Q: What does HSE06+D3 give for Sb2H8IBr [P4mm, tetragonal]?
A: The calculated band gap is 3.96 eV.

Q: What does HSEsol give for a sheet of ZrSnS2Te2 [Pm] (1 layer)?
A: The calculated band gap is 0.00 eV.

Task: estimate the DFT-HSE06 result for Mg2RuSn [P63/mmc, hexagonal].
Answer: calculated band gap 0.00 eV

Q: What does PBEsol+DMFT give for ordered CuSe0.5Te0.5 [I-42d, tetragonal]?
A: The calculated band gap is 0.00 eV.

Q: What does WC give for the (001) surface of Ba2CuO4 [I4/mmm, tetragonal] (12.8 Å thick)?
A: The calculated band gap is 0.00 eV.

Q: What does DFT-HSE06 give for the (11-20) surface of Ag6TeO6 [R-3, rhombohedral] (5.1 Å thick)?
A: The calculated band gap is 1.05 eV.

Q: What does HISS give for the (100) surface of HfTi2Ga2 [P4/mbm, tetragonal] (10.8 Å thick)?
A: The calculated band gap is 0.00 eV.

Q: What does DFT-r2SCAN give for the (110) surface of ScPd [Cmcm, orthorhombic] (9.4 Å thick)?
A: The calculated band gap is 0.00 eV.
As measured, bulk ScPd (CsCl type, Pm-3m) has a band gap of 0 eV (a metal, no gap).